{"compound": "ScTi4P5", "space_group": "P63/mmc", "method": "r2SCAN+rVV10", "atomic volume [A^3/atom]": 16.1}
{"compound": "LiScGeS4", "space_group": "Pnma", "method": "r2SCAN+rVV10", "atomic volume [A^3/atom]": 20.7}
{"compound": "InWN3", "space_group": "Pna21", "method": "DFT (r2SCAN)", "atomic volume [A^3/atom]": 13.0}
{"compound": "Co3AuO6", "space_group": "C2/m", "method": "hybrid DFT (HSE06)", "atomic volume [A^3/atom]": 10.5}
{"compound": "La2Si2Sb", "space_group": "R-3m", "method": "DFT (r2SCAN)", "atomic volume [A^3/atom]": 26.8}
{"compound": "Sr2MoOS3", "space_group": "P1", "method": "DFT (r2SCAN)", "atomic volume [A^3/atom]": 21.5}
{"compound": "Ba3GaTiN4", "space_group": "C2/c", "method": "DFT (r2SCAN)", "atomic volume [A^3/atom]": 20.2}
{"compound": "Sc3Pt3Si2", "space_group": "Cmcm", "method": "DFT (r2SCAN)", "atomic volume [A^3/atom]": 17.4}